| formula | system | theory | remark | result |
|---|---|---|---|---|
| hexagonal Zr(0001)/orthorhombic Sb2Se3(100) junction | - | r2SCAN+rVV10 | this method failed a lab check: work of separation | work of separation 2.75 J/m² |
| P6/mmm BaAg5(0001) on Pm-3m YPt3(111) | - | r2SCAN+rVV10 | - | work of separation 2.60 J/m²; shortest distance across 2.72 Å; contact potential -0.19 eV |
| H as an interstitial at the interface of Pt(001) on GaAs(001) | 1.56×10¹⁴ per cm² | hybrid DFT (HSE06) | an idealized interface; the same calculation in r2SCAN failed its lab check on Si and Ge | energy relative to the main interface site (as an interstitial, in the interior of GaAs) 2.05 eV; energy relative to the main interface site (as an interstitial, in the interface) 0.00 eV; energy relative to the main interface site (as an interstitial, in the interior of Pt) 0.56 eV |
| In0.0625Ga0.9375Sb/InAs0.875Sb0.125 on GaSb(001) | - | HSE06 + SOC | - | electron barrier from the first layer into the second -0.812 eV; hole barrier from the first layer into the second 0.448 eV; theoretical first layer's gap 0.499 eV; theoretical second layer's gap 0.135 eV |
| hexagonal MnTe(0001)/orthorhombic Ag5SbS4(110) heterojunction | - | r2SCAN+rVV10 with HSE06 band edges | - | valence offset (film less substrate) 1.58 eV; conduction offset (film less substrate) 1.16 eV |
| cubic Al(110)/rhombohedral LaAlO3(10-14) junction | - | r2SCAN+rVV10 | - | shortest distance across 1.77 Å; interface dipole 0.31 eV |
| Hg0.3125Cd0.6875S0.4375Te0.5625/MgSe0.4375Te0.5625 on GaSb(001) | - | HSE06 + SOC | - | electron barrier from the first layer into the second 1.518 eV; hole barrier from the first layer into the second 0.571 eV; theoretical first layer's gap 0.725 eV; theoretical second layer's gap 2.814 eV |
| orthorhombic Cu3Sn(100)/cubic BAs(110) junction | - | r2SCAN+rVV10 | this method failed a lab check: work of separation | work of separation 1.62 J/m² |